Calculated properties

monoclinic CdZn<sub>3</sub>SO<sub>3</sub> [Pm], +0.75% equibiaxial strain in (001) by PET-OMat-S (machine-learned potential) (remark: without LO-TO splitting) → highest optical phonon frequency at Γ 508 cm-1
rhombohedral barium titanium oxide [R3m], +1% equibiaxial strain in (0001) by GW (G0W0@PBEsol) → calculated band gap E<sub>g</sub> 4.38 eV; vs lab value: unstrained BaTiO3 (tetragonal, P4mm): band gap 3.26 eV (298 K)
monoclinic CdZnSeTe [Pm], biaxially strained by +2% in the (001) plane, cell otherwise fixed by PBE → electron effective mass m* 0.06 m_e
SnGeBi<sub>4</sub>Te<sub>8</sub>, two-dimensional crystal by HSE06@PBE → calculated smallest direct gap 1.286 eV
hexagonal Ni<sub>7</sub>Al<sub>2</sub>Ge<sub>2</sub> [P-6m2] by PBE (remark: doubtful: it includes the strain energy of another functional's geometry) → formation energy from the elements -0.33 eV per atom
orthorhombic Au<sub>2</sub>Cu<sub>2</sub>In<sub>3</sub>Sn [Pmm2], +2% equibiaxial strain in (010) by PBE (remark: doubtful) → N(E) within ~0.2 eV of E<sub>F</sub> 0.315 states/eV per atom, strain energy 1.481 meV atom⁻¹
monoclinic RuIrO<sub>4</sub> [P2<sub>1</sub>/c], biaxially strained by -4.5% in the (001) plane, cell otherwise fixed by r2SCAN → average distance from each atom to its closest neighbor 1.925 angstrom, minimum first-shell coordination distance d<sub>min</sub> of O 1.919 angstrom, d<sub>max</sub> from O to its first coordination shell 1.956 angstrom
Ge2Ga2Te5 [Cm] by PET-OMat-S (machine-learned potential) → cell volume per atom 29.3 Å3/atom
orthorhombic AgCd<sub>2</sub>InS<sub>4</sub> [Pmn2<sub>1</sub>], constrained to the AgCd<sub>2</sub>GaS<sub>4</sub> lattice by PBEsol → average distance from each atom to its closest neighbor 2.442 angstrom, average In-site bond length (4 nearest neighbors) 2.431 angstrom
rhombohedral Ru<sub>4</sub>CSi<sub>3</sub> [R3] by rSCAN → formation energy from the elements -0.20 eV per atom
half-Heusler MgCuBi [F-43m], +1.5% equibiaxial strain in (110) by PBEsol → N(E) within ~0.2 eV of E<sub>F</sub> 0.203 states/eV per atom, average electron speed at the Fermi level 7.554 10⁵ m/s, strain energy 3.126 meV atom⁻¹, average in-plane stress (tensile positive) 1.606 GPa
trigonal TiSn<sub>2</sub>S<sub>6</sub> [P-3m1], -1.2% equibiaxial strain in (0001) by PBE+D3(BJ) (remark: doubtful) → electron effective mass m* 0.86 m_e